Calculated properties

crystal; system; functional; remark; result
one H2O molecule on free-standing monolayer h-BN with a ten-atom hole (two fused rings) whose 8 rim atoms each carry one H; the relaxed defect's two sides differ, and one is called the upper; r2SCAN+rVV10; "r2SCAN+rVV10 missed its lab check on the few such cases measured; bonds of the sheet break open; the molecule pulls one of the sheet's atoms from its place; H2 comes free of the sheet; one such state, which may not be the lowest"; energy relative to the free gas (dissociated) -0.96 eV
isolated HF molecule on unsupported graphene with a V6 pore (one hexagon removed) terminated by 6 H atoms, one per edge atom; -; rev-vdW-DF2 on r2SCAN+rVV10 geometries; "r2SCAN+rVV10 missed its lab check on the few such cases measured; partly strain, at r2SCAN+rVV10's lattice constant"; "potential energy at the permeation saddle point relative to infinite gas–sheet separation 0.75 eV; activation barrier Ea for the physisorbed species to penetrate the sheet 0.95 eV"
H₂S (one molecule) on hexagonal bilayer SiO₂ (free-standing, no defects); -; r2SCAN+rVV10; r2SCAN+rVV10 missed its lab check on the few such cases measured; "potential energy at the permeation saddle point relative to infinite gas–sheet separation 2.04 eV; physisorption binding energy Eb (negative for a bound state) -0.165 eV; energy of the local minimum inside the opening referenced to the gas-phase species 0.293 eV; activation barrier Ea for the physisorbed species to penetrate the sheet 2.20 eV; height of the highest peak of the crossing energy profile above the well within the opening 1.74 eV"
one Ne atom on free-standing monolayer h-BN with a single N vacancy; the relaxed defect's two sides differ, and one is called the upper; rev-vdW-DF2 on r2SCAN+rVV10 geometries; "r2SCAN+rVV10 missed its lab check on the few such cases measured; partly strain, at r2SCAN+rVV10's lattice constant"; "potential energy at the permeation saddle point relative to infinite gas–sheet separation 5.94 eV; barrier to pass through the sheet from its physisorption well on the upper side 5.98 eV"